Calculated properties

layer-ordered wurtzite ZnO with Mg on 50% of cation sites, all in every second (0001) cation layer, no applied stress or strain, modeled with a Zn₂₄Mg₂₄O₄₈ cell / PBEsol (remark: not checked against measurements) / static permittivity perpendicular to c (at fixed strain): 7.59 / static permittivity along c (at fixed strain): 8.17
low-density amorphous InGaZnO₄ (5.24 g/cm³), Zn atom (bonded to 3 O; to 4 O without the defect; 3.34 Å from the defect) at an O vacancy holding one H (charge +1; as H on metal; the missing O was bonded to 1 In and 2 Zn; nearest metals In at 1.9 Å, Zn at 2.2 Å, Zn at 2.3 Å, Zn at 3.3 Å and In at 4.1 Å) / HSE06 on r2SCAN geometries (remark: such values missed their lab check; a learned potential made the glass; includes a lasting rearrangement of the glass) / quadrupole coupling C_Q of ⁶⁷Zn: 50.0 MHz
SiF4 adsorbed on bare monoclinic ZrO2(-111), coverage 0.75 per nm², reacted: split into SiF3 (on O and Zr) and F (on Zr), 1 Si-F bond opened / r2SCAN+rVV10 (remark: not checked against measurements; other products may be lower) / reactive adsorption energy from the gas (negative if exothermic): -2.36 eV
the aqueous cleavage of the Sc-O bond of Sc(OH)F(H2O)-OSc(OH)2(H2O) (a cluster model of Sc2O3) by acid hydrolysis with H3O⁺, 3 further explicit waters, etchant at 1 mol/L, hydrolysis / ωB97M-V/SMD//B3LYP-D4 (remark: this method missed its lab check; includes the metal's uptake of water; the metal may hold too few waters; forms with a further bridge, which can be much lower, were left out) / electronic energy of the reactant complex relative to the separated reactants: -202.6 kJ/mol / electronic energy of the transition state relative to the separated reactants (Sc-O breaks): -152.0 kJ/mol / electronic energy of the product complex relative to the separated reactants: -154.1 kJ/mol
Ni(CO)⁻ + PH₃⁺ ion-pair channel of gas-phase Ni(CO)(PH₃) under electron impact / r2SCAN-D4//ωB97X-D3(BJ) (remark: not checked against measurements) / thermochemical threshold energy at 0 K: 10.54 eV
gas-phase reaction SiH3(NiPr2) + HF → SiH2F(NiPr2) + H2 / r2SCAN-D4//PBE0-D3(BJ) (remark: not checked against measurements; the barrier from the reactants' complex may be much higher) / activation enthalpy at 298 K (one step, from separated reactants): 81.1 kJ/mol
gas-phase reaction Pb(NEt2)2 → PbH(NEt2) + EtN=CHMe / ωB97M-V//PBE0-D3(BJ) (remark: not checked against measurements) / reaction enthalpy at 298 K: 78.0 kJ/mol / Gibbs energy of reaction at 298 K and 1 bar: 21 kJ/mol / Gibbs energy of reaction at 500 K and 1 bar: -21 kJ/mol / Gibbs energy of reaction at 700 K and 1 bar: -63 kJ/mol
capacitor at V = 0 (film: wurtzite GaN (0001), both electrodes: NbN (111) with Nb termination), 8 cation planes thick, rock-salt NbN strained to fit the film, single domain, planes counted from the interface that the polarization points away from / r2SCAN+rVV10 (remark: not checked against measurements; an interface reacted) / mean cation Bader charge in cation plane 1: 1.60 e / mean cation Bader charge in cation plane 2: 1.61 e / mean cation Bader charge in cation plane 3: 1.62 e / mean cation Bader charge in cation plane 4: 1.62 e / mean cation Bader charge in cation plane 5: 1.62 e / mean cation Bader charge in cation plane 6: 1.62 e
B1-phase Al₀.₆₇Sc₀.₃₃N with Y occupying 16.7% of cation sites, relaxed lattice parameters and positions (zero stress), one Al₂₄Sc₁₆Y₈N₄₈ SQS, no configurational averaging / LDA (remark: the same calculation in r2SCAN+rVV10 missed its lab check) / energy relative to the wurtzite phase: 13.4 meV per formula unit
bare tungsten(110), reaction Mo(cht)(CO)3 → C10H7MoO3* + H* (by C-H scission; Mo(cht)(CO)3 = tricarbonyl(cycloheptatriene)molybdenum), cell footprint 1.13 nm² / RPBE//r2SCAN+rVV10 (remark: not checked against measurements) / reaction energy (from the separated reactants to the adsorbed products, with the surface annealed): -3.22 eV
Hf₀.₅Zr₀.₅O₂ in the monoclinic P21/c structure with 1.56% O-site vacancies, uncompensated, lattice-matched to the polar phase's (111) plane under +2% biaxial strain, own minimum-energy orientation, cation disorder from a single Hf₁₆Zr₁₆O₆₃ SQS / PBEsol (remark: not checked against measurements) / shortest edge of the pseudocubic cell: 4.940 Å / middle edge of the pseudocubic cell: 5.095 Å / longest edge of the pseudocubic cell: 5.319 Å
dried a-SiO₂ with strained, exposed Si atoms and 1.4 free OH groups per nm², O atom (bonded to H and C, and to Si of the surface) of intact adsorbed BuOH, surface concentration Γ = 0.69 nm⁻² / r2SCAN+rVV10 (remark: one small patch, and a learned potential made the glass; the surface is metastable, as it has a lower form) / bond length O-H: 0.97 Å / bond length O-C: 1.49 Å / bond length O-Si (to the surface): 1.82 Å / height above the adsorbate-free surface's top heavy atom: 0.1 Å